First-principles data

GGA-PBEsol run on thulium-doped HfO2 in the polar Pca2_1 phase, Tm on 6.25% of cation sites with compensating V_O on 1.56% of O sites, stress-free, one quasi-random Hf30Tm2O63 cell, uniform polarization reversal with the polar and spacer layers swapping roles (remark: not checked against measurements; another path to the same state is lower) finished: ΔEsw (switching barrier) = 94.8 meV per formula unit
r²SCAN run on polar orthorhombic (Pca21) HfO2 with Sn on 6.25% of the cation sites, (111) film at -2% biaxial strain, one quasi-random Hf30Sn2O64 cell, lowest unconstrained path found for polarization reversal in 32 formula units (remark: not checked against measurements) finished: ΔEsw (switching barrier) = 28.6 meV per formula unit
HSE06 on r²SCAN+rVV10 geometries run on Ca and Sn co-doped wurtzite AlN (25% and 25% of cation sites, respectively), stress-free, one quasi-random Al24Ca12Sn12N48 cell, lowest unconstrained path found for polarization reversal in 48 formula units (remark: not checked against measurements) finished: ΔEsw (switching barrier) = 55.7 meV per formula unit
GGA-PBEsol run on scandium-doped HfO2 in the polar Pca2_1 phase, Sc on 6.25% of cation sites with compensating V_O on 1.56% of O sites, (111) film at 0% biaxial strain, one quasi-random Hf30Sc2O63 cell, uniform polarization reversal through the tetragonal structure (remark: not checked against measurements) finished: ΔEsw (switching barrier) = 63.4 meV per formula unit, energy of the switched state relative to the initial state, with the dopant sites unchanged = 5.3 meV per formula unit, Ps along c (ΔP/2) = 50.8 μC cm⁻²
LDA run on polar orthorhombic (Pca21) ZrO2 with Al on 12.5% of the cation sites and compensating vacancies on 3.12% of the O sites, (111) film at +2% biaxial strain, one quasi-random Zr28Al4O62 cell, lowest unconstrained path found for polarization reversal in 32 formula units (remark: not checked against measurements; the polar phase is strongly distorted) finished: ΔEsw (switching barrier) = 55.5 meV per formula unit
LDA run on scandium-doped HfO2 in the polar Pca2_1 phase, Sc on 12.5% of cation sites with compensating V_O on 3.12% of O sites, (111) film at 0% biaxial strain, one quasi-random Hf28Sc4O62 cell, uniform polarization reversal with the polar and spacer layers swapping roles (remark: not checked against measurements) finished: ΔEsw (switching barrier) = 59.2 meV per formula unit, energy of the switched state relative to the initial state, with the dopant sites unchanged = 31.3 meV per formula unit, Ps along c (ΔP/2) = 47.3 μC cm⁻²
r²SCAN run on wurtzite AlN with Sr on 4.17% of the cation sites and Si on 4.17% of the cation sites, stress-free, one quasi-random Al44Sr2Si2N48 cell, uniform polarization reversal through the layered hexagonal structure (remark: not checked against measurements) finished: ΔEsw (switching barrier) = 296.6 meV per formula unit, energy of the switched state relative to the initial state, with the dopant sites unchanged = 4.3 meV per formula unit, Ps along c (ΔP/2) = 132.7 μC cm⁻²
LDA run on polar orthorhombic (Pca21) Hf0.5Zr0.5O2 with La on 3.12% of the cation sites, Gd on 3.12% of the cation sites and compensating vacancies on 1.56% of the O sites, stress-free, one quasi-random Hf15Zr15LaGdO63 cell, uniform polarization reversal with the polar and spacer layers swapping roles (remark: not checked against measurements) finished: ΔEsw (switching barrier) = 47.4 meV per formula unit, energy of the switched state relative to the initial state, with the dopant sites unchanged = 19.5 meV per formula unit, Ps along c (ΔP/2) = 50.4 μC cm⁻²
GGA-PBEsol run on wurtzite AlN with Be on 12.5% of the cation sites and Ge on 12.5% of the cation sites, stress-free, one quasi-random Al36Be6Ge6N48 cell, uniform polarization reversal through the layered hexagonal structure (remark: not checked against measurements) finished: ΔEsw (switching barrier) = 257.5 meV per formula unit, energy of the switched state relative to the initial state, with the dopant sites unchanged = -0.3 meV per formula unit, Ps along c (ΔP/2) = 137.8 μC cm⁻²
LDA run on N/Cl anion-codoped Pca21 ZrO2, N on 3.12% and Cl on 3.12% of the anion sublattice, stress-free, Zr32O60N2Cl2 cell, uniform polarization reversal through the tetragonal structure (remark: not checked against measurements) finished: ΔEsw (switching barrier) = 67.8 meV per formula unit, energy of the switched state relative to the initial state, with the dopant sites unchanged = 8.2 meV per formula unit, Ps along c (ΔP/2) = 54.1 μC cm⁻²
LDA run on wurtzite ZnO with Na on 4.17% of the cation sites and compensating vacancies on 2.08% of the O sites, stress-free, one quasi-random Zn46Na2O47 cell, uniform polarization reversal through the layered hexagonal structure (remark: not checked against measurements) finished: ΔEsw (switching barrier) = 97.5 meV per formula unit, energy of the switched state relative to the initial state, with the dopant sites unchanged = 1.1 meV per formula unit, Ps along c (ΔP/2) = 83.9 μC cm⁻²
HSE06 on r²SCAN+rVV10 geometries run on Ga-doped wurtzite Zn0.67Mg0.33O with Ga on 4.17% of cation sites and charge-compensating vacancies on 2.08% of cation sites, stress-free, one quasi-random Zn29Mg16Ga2O48 cell, lowest unconstrained path found for polarization reversal in 48 formula units (remark: not checked against measurements) finished: ΔEsw (switching barrier) = 52.1 meV per formula unit